We ran DD-r²SCANH on C10H16N2O3Se4 in C2/c and found that its calculated direct band gap is 4.657 eV.
We ran DFT (PBEsol) on monoclinic La₂SiO₅ in No. 15 (+1.5% isotropic strain within the (001) plane) and found that its calculated direct band gap is 4.048 eV.
When hexagonal In₂BiLaO₆ in No. 187 is calculated with HSE06 hybrid DFT, the calculated direct band gap is 3.534 eV.
When CAl4Br6O in R3m is calculated with rVV10, the calculated direct band gap is 2.194 eV.